Simulation summary

In2TeSe4 in I4/m, In-on-Se antisite (In_Se), in the growth environment that most promotes this defect / r2SCAN+rVV10 with HSE06 band edges / midgap formation energy: 2.84 eV
alpha-magnesium silver antimonide, vacant Sb site (Va_Sb), in the growth environment that most promotes this defect / r2SCAN with HSE06 band edges (remark: further charges may be stable) / midgap formation energy: 1.65 eV
BaHgSe2 in Pmc21, N at the Se position (N_Se), 2b position, fractional coordinates 0.5, 0.02, 0.28, optimal growth conditions for forming the defect / r2SCAN+rVV10 with HSE06 band edges / midgap formation energy: 4.39 eV
MgCd3Te4 in Amm2, Al on Mg's site, in the growth that favours it most / r2SCAN+rVV10 with HSE06 band edges / midgap formation energy: -0.05 eV
tungstenite (tungsten disulfide) in P63/mmc, native S interstitial (S_i), in the growth environment that most promotes this defect / r2SCAN+rVV10 with HSE06 band edges (remark: further charges may be stable) / midgap formation energy: 2.84 eV
CsCdAsSe3 in P21/c, F at the Se position (F_Se), 4e (0.21, 0.11, 0.47), under optimal growth conditions for forming this defect / r2SCAN+rVV10 with HSE06 band edges (remark: further charges may be stable) / midgap formation energy: 1.45 eV
As2Se3 in P-1, Br on Se's site, site 2i at 0.32 0.78 0.89, in the growth that favours it most / r2SCAN+rVV10 with HSE06 band edges / midgap formation energy: 1.45 eV
C8H8Cu2N8 in P21/c, O at the N position (O_N), 4e (0.06, 0.2, 0.72), μi from equilibrium with the host's decomposition phases / r2SCAN+rVV10 with HSE06 band edges / midgap formation energy: 1.87 eV